We ran collision-limit rate theory on r2SCAN-D4//ωB97X-D3(BJ) on the gas-phase ligand exchange via proton transfer YCl3 + HN(CH3)2 → Y(N(CH3)2)Cl2 + HCl (remark: the same calculation in ωB97M-V missed its lab check on rates; no saddle was found, and the real rate may be far lower; the pair may be trapped as a complex) and found that its upper bound on log10(k_∞/cm³ molecule⁻¹ s⁻¹) at 100 °C is -25.0, its upper bound on log10(k_∞/cm³ molecule⁻¹ s⁻¹) at 200 °C is -21.9, its upper bound on log10(k_∞/cm³ molecule⁻¹ s⁻¹) at 300 °C is -19.8 and its upper bound on log10(k_∞/cm³ molecule⁻¹ s⁻¹) at 400 °C is -18.3.
We ran collision-limit rate theory on CCSD(T)//ωB97X-D3(BJ) on the gas-phase ligand exchange CuI + AlH(CH3)2 → CuH + Al(CH3)2I (remark: not checked against measurements; no saddle was found, and the real rate may be far lower; the pair may be trapped as a complex) and found that its upper bound on log10(k_∞/cm³ molecule⁻¹ s⁻¹) at 100 °C is -10.0, its upper bound on log10(k_∞/cm³ molecule⁻¹ s⁻¹) at 200 °C is -10.0, its upper bound on log10(k_∞/cm³ molecule⁻¹ s⁻¹) at 300 °C is -10.0 and its upper bound on log10(k_∞/cm³ molecule⁻¹ s⁻¹) at 400 °C is -9.9.